First-principles data

SrMgSi2P4 [I-4] | r2SCAN | static k value 15